DFT results

Within r²SCAN, Sc12Ni6Au (Im-3) is found to have an elastic constant (C11) of 120 GPa, an elastic constant (C12) of 64.3 GPa and an elastic constant (C44) of 28.2 GPa. Within r²SCAN, AgB2S4O16 (P-1) is found to have an elastic constant (C11) of 26.3 GPa, an elastic constant (C12) of 12.8 GPa, an elastic constant (C13) of 19.8 GPa, an elastic constant (C22) of 76.1 GPa, an elastic constant (C23) of 20.4 GPa and an elastic constant (C33) of 55.6 GPa. Within r2SCAN+rVV10, BiAlS3 (P21/c) is found to have an elastic constant (C46) of 3.1 GPa. Within r²SCAN, ScHf$_2$Fe$_4$Si$_4$ (C2/m, No. 12) is found to have an elastic constant (C44) of 110 GPa, an elastic constant (C55) of 106 GPa, an elastic constant (C66) of 120 GPa, an elastic constant (C15) of 19.4 GPa, an elastic constant (C25) of -3.7 GPa and an elastic constant (C35) of -11.9 GPa. Within r²SCAN, mullite-type Bi$_2$Al$_4$O$_9$ is found to have an elastic constant (C11) of 191 GPa, an elastic constant (C12) of 90.0 GPa, an elastic constant (C13) of 60.9 GPa, an elastic constant (C22) of 212 GPa, an elastic constant (C23) of 71.0 GPa and an elastic constant (C33) of 260 GPa. Within r²SCAN, Ti$_4$MoCo (Cmmm, No. 65) is found to have an elastic constant (C44) of 54.7 GPa, an elastic constant (C55) of 85.4 GPa and an elastic constant (C66) of 53.5 GPa. AgMo$_6$Te$_6$ (C2/m, No. 12) was studied in r2SCAN+rVV10, where its elastic constant (C11) equals 45.6 GPa, its elastic constant (C12) equals 12.8 GPa, its elastic constant (C13) equals 14.9 GPa, its elastic constant (C22) equals 211 GPa, its elastic constant (C23) equals 19.6 GPa and its elastic constant (C33) equals 63.7 GPa. Ca2Ir2GaSn3 (Cm) was studied in r²SCAN, where its elastic constant (C46) equals 2.1 GPa. Within r²SCAN, Zr3Ni4Al2 (C2/m) is found to have an elastic constant (C46) of 8.9 GPa. Within r²SCAN, MgRuGe (P4/nmm, No. 129) is found to have an elastic constant (C11) of 183 GPa, an elastic constant (C12) of 49.4 GPa, an elastic constant (C13) of 77.2 GPa, an elastic constant (C33) of 175 GPa, an elastic constant (C44) of 44.1 GPa and an elastic constant (C66) of 74.1 GPa. Within r2SCAN+U+rVV10, C$_{14}$H$_{26}$Mo$_2$N$_3$NaO$_{17}$ (P1, No. 1) is found to have an elastic constant (C45) of -0.9 GPa, an elastic constant (C46) of 1.7 GPa and an elastic constant (C56) of 0.1 GPa. V$_2$CrRu (P4/mmm, No. 123) was studied in r²SCAN, where its elastic constant (C11) equals 350 GPa, its elastic constant (C12) equals 70.0 GPa, its elastic constant (C13) equals 73.8 GPa, its elastic constant (C33) equals 391 GPa, its elastic constant (C44) equals 89.2 GPa and its elastic constant (C66) equals 93.3 GPa. TiV$_2$Mo$_2$ (Cmcm, No. 63) was studied in r²SCAN, where its elastic constant (C11) equals 276 GPa, its elastic constant (C12) equals 140 GPa, its elastic constant (C13) equals 185 GPa, its elastic constant (C22) equals 290 GPa, its elastic constant (C23) equals 147 GPa and its elastic constant (C33) equals 251 GPa. Within r2SCAN+U, Zn$_2$MnTa$_2$O$_8$ (C2/c, No. 15) is found to have an elastic constant (C46) of -0.4 GPa. HfZr2TiCu2 (P4mm) was studied in r²SCAN, where its elastic constant (C11) equals 190 GPa, its elastic constant (C12) equals 69.1 GPa, its elastic constant (C13) equals 100 GPa, its elastic constant (C33) equals 167 GPa, its elastic constant (C44) equals 64.1 GPa and its elastic constant (C66) equals 43.5 GPa. Within r2SCAN+rVV10, C5H11Cl3GaN (P-1) is found to have an elastic constant (C44) of 2.9 GPa, an elastic constant (C55) of 7.7 GPa, an elastic constant (C66) of 4.1 GPa, an elastic constant (C14) of -0.3 GPa, an elastic constant (C15) of 0.2 GPa and an elastic constant (C16) of -0.8 GPa.